- CsKBr2F2 (I4mm): r2SCAN+rVV10 energy above hull 35 meV/atom, cohesive energy 3.04 eV/atom, density 3.82 g/cm³
- orthorhombic YPdPt (#63): r²SCAN electrons per atom (filled shells, Y 4d) 1.9, band centre from the Fermi level (filled shells, Y 4d) -2.96 eV, electrons per atom (filled shells, Pd 4d) 9.3, band centre from the Fermi level (filled shells, Pd 4d) -3.34 eV, electrons per atom (filled shells, Pt 5d) 9.0, band centre from the Fermi level (filled shells, Pt 5d) -3.09 eV
- orthorhombic Ta6Rh5Ir (#71): r²SCAN states at the Fermi level per eV per atom of its element (Ta 5d) 0.85, states at the Fermi level per eV per atom of its element (Rh 4d) 0.36, states at the Fermi level per eV per atom of its element (Ir 5d) 0.33
- CaAu2Al (P63/mmc): r²SCAN elastic constant (C11) 151 GPa, elastic constant (C12) 72.7 GPa, elastic constant (C13) 40.9 GPa, elastic constant (C33) 63.8 GPa, elastic constant (C44) 37.9 GPa
- Rb2Sr(SeO4)2 (R-3m): r2SCAN shifted to the HSE06 gap onset of direct absorption at 1 per μm 6.72 eV, calculated onset above band gap 0.65 eV, onset of direct absorption at 10 per μm 7.14 eV, direct absorption at 589 nm 0.00 per μm, efficiency of an ideal solar cell 0.5 μm thick by direct absorption 0.0 %
- monoclinic Ir3Te4S2 (#12): r²SCAN elastic constant (C11) 234 GPa, elastic constant (C12) 70.9 GPa, elastic constant (C13) 66.4 GPa, elastic constant (C22) 217 GPa, elastic constant (C23) 68.5 GPa, elastic constant (C33) 127 GPa
- cubic MoFe4Pt (#216): r²SCAN bulk modulus 194 GPa
- hexagonal YPdSb (#186): r²SCAN interband ε2 (0.5 eV) 15, interband ε2 (0.75 eV) 11, interband ε2 (1 eV) 10, interband ε2 (1.25 eV) 9.0, interband ε2 (1.5 eV) 8.7, interband ε2 (2 eV) 14